First-principles data

According to r²SCAN, La₄Mg₃Al (R3̄m) has an incompressibility of 37 GPa.